Q: What does HSE06 on r2SCAN geometries give for an O atom (bonded to 1 In and 2 Ga; 3.75 Å from the defect) at an O vacancy (charge +2; the missing O was bonded to 3 In; nearest metals In at 2.7 Å, In at 2.7 Å, Ga at 2.8 Å, In at 2.9 Å and In at 3.2 Å) in indium gallium oxide (amorphous, 1 In per 1 Ga) (remark: such values missed their lab check; a learned potential made the glass)?
A: The ¹⁷O NMR quadrupolar coupling parameter C_Q is 6.33 MHz.

Q: What does HSE06 on r2SCAN geometries give for an O atom (neighbours Ga at 1.82 Å (which has 4 O), Ga at 1.89 Å (4 O), Ga at 2.23 Å (5 O); 3.09 Å from the defect) at an O vacancy holding one H (charge -1; as H on metal; the missing O was bonded to 1 In and 2 Zn; nearest metals Zn at 1.7 Å, Zn at 1.9 Å, In at 2.3 Å, Ga at 3.3 Å and Ga at 3.7 Å) in In-Ga-Zn oxide (amorphous, 1:2:1 metal atomic ratio) (remark: such values missed their lab check; a learned potential made the glass; metals trap two of the electrons, and in HSE06 such forms are almost never as stable as charge +1)?
A: The ¹⁷O NMR quadrupolar coupling parameter C_Q is 4.52 MHz and the η (EFG) is 0.67.

Task: estimate the LAK on r2SCAN geometries result for an O atom (bonded to 4 In at 2.08 to 2.27 Å) in indium zinc oxide (amorphous, 5 In per 1 Zn) (defect-free, quenched sample 3) (remark: such values missed their lab check; a learned potential made the glass).
Answer: ¹⁷O NMR quadrupolar coupling parameter C_Q -2.37 MHz

Q: What does HSE06 on r2SCAN geometries give for an O atom (bonded to 2 In and 1 Ga; 2.57 Å from the defect) at an O vacancy holding one H (charge -1; as H on metal; the missing O was bonded to 1 In, 1 Ga and 2 Zn; nearest metals In at 1.7 Å, Zn at 2.1 Å, Zn at 2.2 Å, Ga at 2.6 Å and Ga at 3.5 Å) in In-Ga-Zn oxide (amorphous, 1:1:2 metal atomic ratio) (remark: such values missed their lab check; a learned potential made the glass; metals trap two of the electrons, and in HSE06 such forms are almost never as stable as charge +1)?
A: The ¹⁷O NMR quadrupolar coupling parameter C_Q is -5.40 MHz.

Q: What does HSE06 on r2SCAN geometries give for an O atom (bonded to 3 In; 2.75 Å from the defect) at interstitial H (charge -1; as a hydroxyl; nearest metals In at 2.5 Å, In at 2.6 Å, In at 2.8 Å, In at 2.9 Å and In at 3.0 Å) in amorphous In2O3 (remark: such values missed their lab check; a learned potential made the glass; it may ionize in a larger cell; metals trap two of the electrons, and in HSE06 such forms are almost never as stable as charge +1; includes a lasting rearrangement of the glass)?
A: The ¹⁷O NMR quadrupolar coupling parameter C_Q is 5.68 MHz.

Q: What does r2SCAN give for an O atom (bonded to 4 In; 3.97 Å from the defect) at an O vacancy holding one H (charge +1; as H on metal; the missing O was bonded to 2 In and 2 Zn; nearest metals Zn at 1.9 Å, In at 2.0 Å, Zn at 2.3 Å, In at 2.4 Å and Zn at 3.3 Å) in amorphous In-Zn oxide (In:Zn = 1:2) (remark: such values missed their lab check; a learned potential made the glass)?
A: The ¹⁷O NMR quadrupolar coupling parameter C_Q is 3.36 MHz and the η (EFG) is 0.44.

Q: What does r2SCAN give for an O atom (bonded to 3 Ga; 2.68 Å from the defect) at an O vacancy (charge 0; the missing O was bonded to 3 Ga; nearest metals Ga at 1.4 Å, Ga at 1.6 Å, Ga at 2.6 Å, Ga at 3.3 Å and Ga at 3.3 Å) in gallium zinc oxide (amorphous, 5 Ga per 1 Zn) (remark: such values missed their lab check; a learned potential made the glass; includes a lasting rearrangement of the glass)?
A: The ¹⁷O NMR quadrupolar coupling parameter C_Q is 4.17 MHz and the η (EFG) is 0.23.

Task: estimate the r2SCAN result for an O atom (bonded to 3 Ga; 3.10 Å from the defect) at an O vacancy (charge +2; the missing O was bonded to 3 Ga; nearest metals Ga at 2.0 Å, Ga at 2.2 Å, Ga at 2.6 Å, Ga at 3.1 Å and Ga at 3.4 Å) in amorphous Ga2O3 (remark: such values missed their lab check; a learned potential made the glass).
Answer: ¹⁷O NMR quadrupolar coupling parameter C_Q 5.92 MHz and η (EFG) 0.35

Q: What does r2SCAN give for an O atom (bonded to 3 In and 1 Zn; 3.59 Å from the defect) at an O vacancy (charge +2; the missing O was bonded to 1 Ga and 3 Zn; nearest metals Zn at 2.4 Å, Zn at 2.5 Å, Zn at 2.6 Å, Ga at 2.7 Å and In at 3.1 Å) in amorphous In-Ga-Zn oxide (In:Ga:Zn = 3:2:1) (remark: such values missed their lab check; a learned potential made the glass)?
A: The ¹⁷O NMR quadrupolar coupling parameter C_Q is 2.20 MHz and the η (EFG) is 0.85.

Task: estimate the HSE06 on r2SCAN geometries result for an O atom (bonded to 2 In and 1 Ga; to 1 In and 2 Ga without the defect; 1.54 Å from the defect) at an O vacancy holding two H (charge +2; as one H on metal and a hydroxyl; the missing O was bonded to 2 In and 1 Ga; nearest metals Ga at 1.9 Å, In at 2.3 Å, In at 2.4 Å, In at 3.4 Å and Ga at 3.5 Å) in indium gallium oxide (amorphous, 1 In per 2 Ga) (remark: such values missed their lab check; a learned potential made the glass; includes a lasting rearrangement of the glass).
Answer: ¹⁷O NMR quadrupolar coupling parameter C_Q 5.12 MHz

Q: What does HSE06 on r2SCAN geometries give for an O atom (bonded to 1 Ga and 3 Zn; 2.96 Å from the defect) at interstitial H (charge +1; as a hydroxyl; nearest metals Ga at 2.5 Å, Zn at 2.6 Å, In at 3.0 Å, Zn at 3.0 Å and Zn at 3.1 Å) in In-Ga-Zn oxide (amorphous, 1:3:6 metal atomic ratio) (remark: such values missed their lab check; a learned potential made the glass)?
A: The ¹⁷O NMR quadrupolar coupling parameter C_Q is 1.30 MHz.

Task: estimate the LAK on r2SCAN geometries result for an O atom (bonded to 4 In at 2.08 to 2.23 Å) in indium zinc oxide (amorphous, 2 In per 1 Zn) (defect-free, quenched sample 4) (remark: such values missed their lab check; a learned potential made the glass).
Answer: ¹⁷O NMR quadrupolar coupling parameter C_Q 1.50 MHz

Q: What does LAK on r2SCAN geometries give for an O atom (bonded to 1 In and 2 Ga; to 2 In and 2 Ga without the defect; 3.24 Å from the defect) at interstitial H (charge +1; as a hydroxyl; nearest metals Ga at 2.3 Å, In at 2.8 Å, Ga at 3.0 Å, Zn at 3.1 Å and Ga at 3.2 Å) in In-Ga-Zn oxide (amorphous, 1:4:1 metal atomic ratio) (remark: such values missed their lab check; a learned potential made the glass; includes a lasting rearrangement of the glass)?
A: The ¹⁷O NMR quadrupolar coupling parameter C_Q is 4.47 MHz.

Task: estimate the HSE06 on r2SCAN geometries result for an O atom (bonded to 3 In and 1 Ga; 2.85 Å from the defect) at an O vacancy holding two H (charge +2; as one H on metal and a hydroxyl; the missing O was bonded to 1 In and 2 Ga; nearest metals Ga at 1.8 Å, Ga at 2.0 Å, In at 2.6 Å, In at 3.3 Å and In at 3.3 Å) in amorphous In-Ga oxide (In:Ga = 2:1) (remark: such values missed their lab check; a learned potential made the glass; includes a lasting rearrangement of the glass).
Answer: ¹⁷O NMR quadrupolar coupling parameter C_Q 2.24 MHz

Q: What does HSE06 on r2SCAN geometries give for an O atom (bonded to 1 In and 2 Ga; 2.62 Å from the defect) at interstitial H (charge -1; as H on metal; nearest metals In at 1.8 Å, In at 2.3 Å, Ga at 2.4 Å, Ga at 2.7 Å and Ga at 3.1 Å) in In-Ga-Zn oxide (amorphous, 1:3:2 metal atomic ratio) (remark: such values missed their lab check; a learned potential made the glass; usually not the lowest form at this charge; includes a lasting rearrangement of the glass)?
A: The ¹⁷O NMR quadrupolar coupling parameter C_Q is -6.07 MHz.

Q: What does HSE06 on r2SCAN geometries give for an O atom (bonded to 1 Ga and 3 Zn; 2.96 Å from the defect) at an O vacancy with one H 2.1 Å away (charge -1; as H on metal; the missing O was bonded to 1 Ga and 2 Zn; the metals nearest to the vacant site are Ga at 1.4 Å, Zn at 1.7 Å, Zn at 1.7 Å, Zn at 2.9 Å and Ga at 3.2 Å) in amorphous Ga-Zn oxide (Ga:Zn = 1:5) (remark: such values missed their lab check; a learned potential made the glass; metals trap two of the electrons, and in HSE06 such forms are almost never as stable as charge +1)?
A: The ¹⁷O NMR quadrupolar coupling parameter C_Q is 2.81 MHz.